DFT results

r2SCAN meta-GGA gives the a-Zn0.7Ti0.3O1.3/gallium nitride insulator-semiconductor interface (remark: a learned potential made the glass) an insulator density of 4.759 g/cm³ and an insulator's optical permittivity of 4.250. r²SCAN+rVV10 with HSE06 band edges predicts that an indium arsenide (110) [F-43m]/silver aluminate (10-10) [P63/mmc] stack has a valence offset (film less substrate) of 1.57 eV and a conduction offset (film less substrate) of -1.01 eV. r2SCAN meta-GGA gives the crystalline Zr3ScC4/a-Al2O3 interface, with 7 interfacial O atoms per nm² (remark: a learned potential made the glass) a work function of the parted electrode of 4.699 eV. r²SCAN+rVV10 predicts that zinc gallate (110) [Fd-3m]/nickel monoaluminide (110) [Pm-3m] (remark: this method missed its lab check) has a static permittivity of the film along the normal of 10.5.